Relaxed structures from a DFT study of these cases:
- the reaction Sn(tfac)* + F* + Htfac(g) → Sn(tfac)2* + HF(g) (tfac = trifluoroacetylacetonate) at a top Sn atom (originally bonded to 6 F) on SnF4(001)
- the reaction Sn(tfac)2* + 2 F* → Sn vacancy + SnF2(tfac)2(g) (tfac = trifluoroacetylacetonate) at a top Sn atom (originally bonded to 6 F) on SnF4(001)
- the reaction Sn* + 4 F* → Sn vacancy + SnF4(g) at a top Sn atom (originally bonded to 6 F) on SnF4(001)
- the reaction Sn* + 4 F* + 2 Htfac(g) → Sn vacancy + SnF2(tfac)2(g) + 2 HF(g) (tfac = trifluoroacetylacetonate) at a top Sn atom (originally bonded to 6 F) on SnF4(001)
- the etch reaction SnF4(s) + 2 Htfac(g) → SnF2(tfac)2(g) + 2 HF(g) (tfac = trifluoroacetylacetonate) of bulk SnF4 (I4/mmm)
- a top Sn atom (originally bonded to 6 F) carrying 1 tfac (the surface has 1 F fewer; tfac = trifluoroacetylacetonate) on SnF4(001)
- a top Sn atom (originally bonded to 6 F) carrying 2 tfac (the surface has 2 F fewer; tfac = trifluoroacetylacetonate) on SnF4(001)

They can include metastable forms and reference structures, such as a clean host or a free molecule. Learned potentials proposed many of the starting structures, and made any amorphous part.

A slab (C10F124H8O4Sn30), relaxed in r2SCAN+rVV10 with the first 40 atoms held:
176
Lattice="12.8433 0 0 0.0001 12.8432 0 0 0 30" pbc="T T F"
F 6.421 -0.001 6
F 2.568 1.284 6
F 11.558 2.568 6
F 7.705 3.852 6
F 3.853 5.136 6
F 0 6.421 6
F 8.99 7.705 6
F 5.137 8.99 6
F 1.284 10.274 6
F 10.274 11.558 6
Sn 6.421 -0.001 7.871
F 4.495 0.642 7.851
F 10.916 0.641 7.852
Sn 2.568 1.284 7.872
F 0.641 1.926 7.852
F 7.064 1.926 7.851
Sn 11.558 2.568 7.872
F 3.21 3.21 7.852
F 9.632 3.211 7.852
Sn 7.705 3.852 7.872
F 5.779 4.495 7.852
F 12.201 4.494 7.852
Sn 3.852 5.137 7.872
F 1.926 5.779 7.852
F 8.348 5.779 7.852
Sn -0.001 6.421 7.871
F 4.495 7.063 7.851
F 10.916 7.063 7.852
Sn 8.99 7.705 7.872
F 0.642 8.347 7.852
F 7.063 8.348 7.852
Sn 5.137 8.989 7.872
F 3.21 9.632 7.852
F 9.633 9.632 7.852
Sn 1.284 10.274 7.872
F 5.779 10.916 7.852
F 12.201 10.916 7.852
Sn 10.274 11.558 7.872
F 1.927 12.2 7.852
F 8.348 12.2 7.852
F 0 0 9.822
F 6.421 0 9.759
F 2.577 1.283 9.762
F 8.987 1.277 9.815
F 5.14 2.563 9.812
F 11.56 2.564 9.762
F 7.705 3.843 9.762
F 1.285 3.85 9.814
F 3.854 5.137 9.761
F 10.274 5.137 9.81
F 0 6.421 9.761
F 6.421 6.422 9.812
F 2.569 7.706 9.812
F 8.988 7.706 9.761
F 5.138 8.999 9.762
F 11.558 8.992 9.816
F 1.282 10.278 9.761
F 7.703 10.279 9.812
F 3.855 11.566 9.816
F 10.266 11.559 9.762
Sn 0 0 11.712
F 4.542 0.63 11.734
F 10.912 0.623 11.705
Sn 8.994 1.284 11.705
F 0.663 1.92 11.712
F 7.048 1.872 11.726
Sn 5.137 2.574 11.701
F 3.213 3.212 11.7
F 9.64 3.205 11.692
Sn 1.286 3.854 11.704
F 5.789 4.495 11.692
F 12.203 4.491 11.699
Sn 10.275 5.135 11.7
F 1.933 5.78 11.701
F 8.345 5.767 11.704
Sn 6.421 6.422 11.702
F 4.498 7.077 11.705
F 10.911 7.063 11.702
Sn 2.568 7.708 11.702
F 7.054 8.348 11.693
F 0.641 8.353 11.699
Sn 11.558 8.989 11.706
F 3.203 9.638 11.694
F 9.631 9.632 11.701
Sn 7.706 10.269 11.702
F 12.181 10.923 11.713
F 5.795 10.971 11.726
Sn 3.849 11.559 11.705
F 1.931 12.218 11.707
F 8.302 12.213 11.735
F 0 0 13.601
F 8.989 1.274 13.592
F 11.594 2.524 13.624
F 5.155 2.583 13.586
F 7.72 3.76 13.628
F 1.299 3.86 13.592
F 10.285 5.117 13.588
F 3.882 5.17 13.648
F 0.002 6.426 13.633
F 6.422 6.421 13.591
F 2.558 7.726 13.59
F 8.961 7.677 13.648
F 11.544 8.984 13.594
F 5.123 9.083 13.631
F 1.247 10.314 13.63
F 7.689 10.261 13.587
F 3.855 11.569 13.592
F 2.684 1.29 13.694
F 10.162 11.554 13.697
F 6.997 1.753 15.521
F 0.761 1.904 15.543
Sn 11.656 2.504 15.511
Sn 7.703 3.653 15.514
F 12.223 4.473 15.537
Sn 3.921 5.233 15.535
F 8.331 5.653 15.525
Sn 0 6.422 15.521
F 4.514 7.193 15.528
Sn 8.924 7.613 15.534
Sn 5.142 9.193 15.517
Sn 1.189 10.34 15.517
F 12.084 10.94 15.549
F 5.847 11.092 15.519
F 4.707 0.636 15.563
F 10.894 0.613 15.605
Sn 2.777 1.28 15.581
F 9.689 3.133 15.584
F 3.292 3.267 15.625
F 5.818 4.475 15.576
F 1.948 5.803 15.561
F 10.895 7.042 15.558
F 0.62 8.37 15.553
F 7.026 8.369 15.578
F 9.552 9.58 15.628
F 3.155 9.71 15.587
Sn 10.067 11.565 15.583
F 1.952 12.232 15.602
F 8.138 12.211 15.562
Sn 6.423 0.002 16.763
F 11.702 2.548 17.39
F 7.735 3.746 17.397
F 3.926 5.307 17.408
F 12.837 6.412 17.397
F 8.92 7.536 17.407
F 5.112 9.102 17.4
F 1.149 10.305 17.397
F 2.619 1.31 17.454
F 10.225 11.537 17.456
O 8.203 0.852 17.64
O 4.646 11.994 17.639
O 5.584 1.56 17.876
O 7.263 11.285 17.871
C 8.32 1.303 18.824
C 4.533 11.556 18.828
H 10.366 0.736 18.902
H 2.495 12.143 18.916
C 5.968 1.855 19.068
H 10.049 2.462 19.082
H 2.792 10.414 19.096
C 6.885 11 19.067
F 4.132 3.328 19.27
F 8.722 9.528 19.268
C 9.695 1.463 19.354
C 3.159 11.409 19.366
C 7.217 1.707 19.609
C 5.638 11.155 19.612
C 4.823 2.404 19.922
C 8.032 10.453 19.919
F 3.988 1.387 20.226
F 8.869 11.472 20.217
H 9.705 1.384 20.44
H 3.155 11.489 20.451
H 7.387 2.024 20.625
H 5.471 10.848 20.632
F 5.256 2.926 21.076
F 7.603 9.935 21.077

A slab (C10F124H8O4Sn30), relaxed in r2SCAN+rVV10 with the first 40 atoms held:
176
Lattice="12.8433 0 0 0.0001 12.8432 0 0 0 30" pbc="T T F"
F 6.421 -0.001 6
F 2.568 1.284 6
F 11.558 2.568 6
F 7.705 3.852 6
F 3.853 5.136 6
F 0 6.421 6
F 8.99 7.705 6
F 5.137 8.99 6
F 1.284 10.274 6
F 10.274 11.558 6
Sn 6.421 -0.001 7.871
F 4.495 0.642 7.851
F 10.916 0.641 7.852
Sn 2.568 1.284 7.872
F 0.641 1.926 7.852
F 7.064 1.926 7.851
Sn 11.558 2.568 7.872
F 3.21 3.21 7.852
F 9.632 3.211 7.852
Sn 7.705 3.852 7.872
F 5.779 4.495 7.852
F 12.201 4.494 7.852
Sn 3.852 5.137 7.872
F 1.926 5.779 7.852
F 8.348 5.779 7.852
Sn -0.001 6.421 7.871
F 4.495 7.063 7.851
F 10.916 7.063 7.852
Sn 8.99 7.705 7.872
F 0.642 8.347 7.852
F 7.063 8.348 7.852
Sn 5.137 8.989 7.872
F 3.21 9.632 7.852
F 9.633 9.632 7.852
Sn 1.284 10.274 7.872
F 5.779 10.916 7.852
F 12.201 10.916 7.852
Sn 10.274 11.558 7.872
F 1.927 12.2 7.852
F 8.348 12.2 7.852
F -0.001 0 9.825
F 6.421 -0.001 9.759
F 2.576 1.283 9.762
F 8.989 1.277 9.818
F 5.14 2.562 9.808
F 11.56 2.564 9.761
F 1.283 3.849 9.815
F 7.705 3.843 9.762
F 3.855 5.137 9.761
F 10.275 5.137 9.813
F -0.001 6.421 9.761
F 6.423 6.423 9.809
F 2.568 7.707 9.81
F 8.988 7.706 9.761
F 5.138 8.999 9.762
F 11.556 8.992 9.819
F 1.282 10.278 9.761
F 7.705 10.278 9.817
F 3.855 11.565 9.813
F 10.266 11.559 9.762
Sn 0 0 11.715
F 4.543 0.628 11.732
F 10.912 0.623 11.71
Sn 8.995 1.284 11.707
F 0.657 1.922 11.717
F 7.047 1.871 11.724
Sn 5.137 2.573 11.697
F 3.213 3.211 11.695
F 9.644 3.205 11.693
Sn 1.286 3.853 11.705
F 5.789 4.494 11.689
F 12.202 4.489 11.704
Sn 10.275 5.135 11.703
F 1.929 5.781 11.696
F 8.345 5.766 11.704
Sn 6.421 6.422 11.7
F 4.499 7.079 11.699
F 10.912 7.062 11.704
Sn 2.568 7.707 11.7
F 7.055 8.349 11.696
F 0.641 8.353 11.701
Sn 11.557 8.989 11.709
F 3.203 9.636 11.692
F 9.63 9.634 11.708
Sn 7.706 10.27 11.706
F 12.178 10.923 11.716
F 5.794 10.969 11.725
Sn 3.848 11.559 11.702
F 1.93 12.217 11.704
F 8.302 12.213 11.736
F 8.987 1.276 13.593
F 5.154 2.584 13.583
F 7.725 3.755 13.619
F 1.304 3.864 13.593
F 10.285 5.118 13.59
F 3.874 5.176 13.627
F 0.007 6.423 13.639
F 6.415 6.42 13.588
F 2.562 7.722 13.588
F 8.958 7.672 13.643
F 11.545 8.982 13.596
F 5.125 9.077 13.635
F 1.249 10.312 13.631
F 7.682 10.27 13.592
F 3.853 11.564 13.589
F 0.001 12.839 13.604
F 2.677 1.29 13.676
F 11.588 2.523 13.652
F 10.153 11.559 13.713
F 4.695 0.606 15.524
F 7.02 1.746 15.518
F 0.767 1.902 15.536
Sn 11.656 2.5 15.539
Sn 7.706 3.655 15.506
F 5.813 4.476 15.546
F 12.226 4.475 15.55
Sn 3.921 5.231 15.513
F 8.33 5.651 15.51
Sn 0.001 6.42 15.527
F 4.513 7.185 15.543
Sn 8.925 7.61 15.531
Sn 5.146 9.197 15.52
Sn 1.193 10.339 15.518
F 5.848 11.095 15.536
F 10.89 0.607 15.627
Sn 2.779 1.277 15.563
F 9.684 3.132 15.607
F 3.293 3.264 15.609
F 1.957 5.802 15.569
F 10.898 7.042 15.562
F 0.625 8.37 15.554
F 7.023 8.364 15.581
F 9.544 9.572 15.612
F 3.16 9.708 15.582
F 12.091 10.937 15.554
Sn 10.07 11.56 15.599
F 1.957 12.231 15.6
F 8.15 12.254 15.613
Sn 6.411 0.029 16.775
F 2.608 1.322 17.439
F 11.722 2.546 17.411
F 7.681 3.773 17.386
F 3.937 5.259 17.397
F 0.015 6.425 17.402
F 8.914 7.521 17.402
F 5.103 9.106 17.404
F 1.177 10.307 17.4
F 10.213 11.473 17.464
O 5.504 1.658 17.734
O 4.65 12.045 17.671
O 8.12 0.88 17.775
O 7.252 11.283 17.859
C 8.06 1.389 18.94
C 5.738 2.078 18.927
C 4.544 11.589 18.858
H 4.635 3.866 19
H 2.527 12.246 18.986
H 2.761 10.509 19.107
C 6.886 10.982 19.052
F 10.356 0.802 19.153
F 8.749 9.533 19.2
H 3.694 2.435 19.358
F 9.806 2.88 19.432
C 3.171 11.478 19.409
C 4.663 2.908 19.527
C 9.422 1.611 19.624
C 6.94 1.853 19.603
C 5.646 11.149 19.616
C 8.031 10.406 19.89
F 8.834 11.422 20.264
H 3.177 11.517 20.497
H 7.057 2.241 20.603
H 4.835 3.088 20.585
H 5.486 10.823 20.632
F 9.317 1.416 20.951
F 7.587 9.81 21.005

A slab (C10F124H8O4Sn30), relaxed in r2SCAN+rVV10 with the first 40 atoms held:
176
Lattice="12.8433 0 0 0.0001 12.8432 0 0 0 30" pbc="T T F"
F 6.421 -0.001 6
F 2.568 1.284 6
F 11.558 2.568 6
F 7.705 3.852 6
F 3.853 5.136 6
F 0 6.421 6
F 8.99 7.705 6
F 5.137 8.99 6
F 1.284 10.274 6
F 10.274 11.558 6
Sn 6.421 -0.001 7.871
F 4.495 0.642 7.851
F 10.916 0.641 7.852
Sn 2.568 1.284 7.872
F 0.641 1.926 7.852
F 7.064 1.926 7.851
Sn 11.558 2.568 7.872
F 3.21 3.21 7.852
F 9.632 3.211 7.852
Sn 7.705 3.852 7.872
F 5.779 4.495 7.852
F 12.201 4.494 7.852
Sn 3.852 5.137 7.872
F 1.926 5.779 7.852
F 8.348 5.779 7.852
Sn -0.001 6.421 7.871
F 4.495 7.063 7.851
F 10.916 7.063 7.852
Sn 8.99 7.705 7.872
F 0.642 8.347 7.852
F 7.063 8.348 7.852
Sn 5.137 8.989 7.872
F 3.21 9.632 7.852
F 9.633 9.632 7.852
Sn 1.284 10.274 7.872
F 5.779 10.916 7.852
F 12.201 10.916 7.852
Sn 10.274 11.558 7.872
F 1.927 12.2 7.852
F 8.348 12.2 7.852
F 6.422 -0.001 9.759
F 12.841 0 9.824
F 2.576 1.282 9.762
F 8.988 1.277 9.818
F 5.141 2.562 9.81
F 11.559 2.565 9.762
F 1.282 3.848 9.813
F 7.706 3.843 9.762
F 3.855 5.136 9.761
F 10.274 5.136 9.815
F 6.424 6.421 9.81
F 12.842 6.421 9.761
F 2.567 7.706 9.805
F 8.988 7.705 9.761
F 5.138 8.999 9.762
F 11.555 8.992 9.822
F 1.282 10.278 9.761
F 7.705 10.278 9.817
F 3.855 11.565 9.806
F 10.265 11.559 9.762
Sn -0.001 -0.001 11.715
F 4.543 0.627 11.73
F 10.912 0.622 11.711
Sn 8.995 1.283 11.707
F 0.658 1.921 11.715
F 7.048 1.871 11.727
Sn 5.137 2.572 11.699
F 3.213 3.21 11.694
F 9.641 3.205 11.698
Sn 1.286 3.852 11.703
F 5.794 4.491 11.69
F 12.203 4.49 11.705
Sn 10.275 5.135 11.705
F 1.928 5.78 11.694
F 8.345 5.766 11.708
Sn 6.421 6.42 11.7
F 4.498 7.076 11.696
F 10.909 7.063 11.706
Sn 2.567 7.706 11.695
F 7.059 8.346 11.695
F 0.641 8.354 11.7
Sn 11.556 8.989 11.712
F 3.2 9.636 11.688
F 9.629 9.632 11.711
Sn 7.705 10.269 11.707
F 12.175 10.923 11.716
F 5.793 10.97 11.721
Sn 3.847 11.558 11.695
F 1.928 12.215 11.7
F 8.304 12.211 11.738
F 8.989 1.271 13.593
F 11.594 2.531 13.645
F 5.156 2.578 13.586
F 7.718 3.755 13.638
F 1.307 3.866 13.59
F 10.283 5.123 13.592
F 3.886 5.162 13.614
F 0.003 6.434 13.637
F 6.418 6.418 13.589
F 2.563 7.72 13.582
F 11.542 8.982 13.6
F 5.138 9.069 13.61
F 1.23 10.316 13.637
F 7.678 10.269 13.593
F 3.847 11.56 13.58
F 0 12.84 13.603
F 2.677 1.292 13.669
F 8.956 7.678 13.658
F 10.154 11.546 13.721
F 4.694 0.597 15.513
F 7.059 1.724 15.537
F 0.768 1.901 15.533
Sn 11.659 2.504 15.533
Sn 7.707 3.643 15.525
F 12.232 4.478 15.541
Sn 3.922 5.226 15.501
F 8.323 5.65 15.536
F 1.958 5.805 15.547
Sn 0.003 6.423 15.525
F 4.521 7.175 15.51
Sn 8.925 7.609 15.544
Sn 5.138 9.183 15.496
F 3.155 9.697 15.54
Sn 1.195 10.34 15.525
F 5.8 11.097 15.515
F 10.888 0.617 15.604
Sn 2.781 1.278 15.557
F 9.691 3.14 15.6
F 3.291 3.266 15.602
F 5.814 4.464 15.573
F 10.898 7.04 15.569
F 0.619 8.374 15.569
F 7.024 8.372 15.592
F 9.552 9.577 15.646
F 12.093 10.935 15.579
Sn 10.071 11.564 15.608
F 1.963 12.234 15.597
F 8.14 12.229 15.617
Sn 6.392 12.829 16.77
F 2.615 1.337 17.433
F 11.721 2.556 17.406
F 7.707 3.734 17.408
F 3.917 5.284 17.382
F 0.022 6.413 17.4
F 8.923 7.528 17.415
F 5.055 9.087 17.376
F 1.228 10.324 17.407
F 10.23 11.564 17.473
O 5.522 1.727 17.664
O 4.651 12.125 17.719
O 7.184 11.101 17.775
O 8.029 0.706 17.869
H 2.453 11.953 18.786
C 5.709 2.138 18.857
C 6.805 10.728 18.933
C 4.556 11.631 18.899
H 3.709 2.834 19.024
H 4.941 4.084 19.029
C 7.915 1.15 19.067
F 8.962 9.746 19.142
F 10.268 1.238 19.262
C 4.701 3.083 19.399
F 7.233 8.48 19.472
C 3.204 11.682 19.521
C 6.834 1.783 19.628
C 7.733 9.715 19.628
C 5.627 11.044 19.58
C 9.166 0.885 19.909
H 2.954 10.728 19.985
F 9.23 12.411 20.177
H 3.215 12.44 20.311
H 4.721 3.107 20.487
H 6.9 2.124 20.649
H 5.461 10.651 20.572
F 7.788 9.963 20.95
F 9.132 1.535 21.081

A molecule (C10F8H8O4Sn), relaxed in r2SCAN+rVV10:
31
C10F8H8O4Sn
Sn -0.653 1.814 0.163
F -1.677 2.643 1.541
F -0.46 3.303 -1.011
O -0.702 -0.007 1.234
C -1.304 -1.054 0.836
C -0.873 -2.294 1.628
F 0.442 -2.501 1.449
F -1.518 -3.405 1.251
F -1.088 -2.114 2.935
C -2.237 -1.187 -0.172
C -2.706 -0.119 -0.96
C -3.762 -0.36 -1.985
O -2.294 1.083 -0.882
H -2.648 -2.167 -0.354
H -4.206 -1.348 -1.902
H -3.312 -0.249 -2.975
H -4.529 0.411 -1.899
O 0.474 0.627 -1.174
C 1.623 0.15 -0.911
C 2.029 -0.941 -1.91
F 1.154 -1.957 -1.837
F 2.006 -0.465 -3.159
F 3.251 -1.434 -1.676
C 2.486 0.483 0.114
C 2.22 1.47 1.081
C 3.251 1.804 2.106
O 1.137 2.133 1.17
H 3.433 -0.031 0.162
H 3.407 2.884 2.113
H 2.862 1.536 3.091
H 4.192 1.29 1.933

A molecule (C10F8H8O4Sn), relaxed in r2SCAN+rVV10:
31
C10F8H8O4Sn
Sn 0.007 0.011 0.014
F 1.2 1.475 0.36
F -1.192 -1.456 -0.303
O 1.38 -0.796 -1.323
C 2.326 -1.573 -0.979
C 3.196 -1.969 -2.181
F 2.449 -2.58 -3.107
F 3.736 -0.877 -2.734
F 4.195 -2.798 -1.845
C 2.641 -2.073 0.27
C 1.932 -1.807 1.457
C 2.38 -2.426 2.74
O 0.904 -1.062 1.551
H 3.497 -2.725 0.339
H 1.552 -2.993 3.166
H 2.617 -1.63 3.448
H 3.244 -3.072 2.612
O -0.887 1.075 -1.532
C -1.93 1.789 -1.385
C -2.386 2.402 -2.717
F -2.665 1.432 -3.595
F -3.481 3.166 -2.587
F -1.413 3.162 -3.229
C -2.652 2.064 -0.239
C -2.347 1.586 1.05
C -3.206 1.977 2.205
O -1.37 0.823 1.342
H -3.514 2.703 -0.34
H -3.618 1.073 2.659
H -4.014 2.645 1.918
H -2.582 2.454 2.963
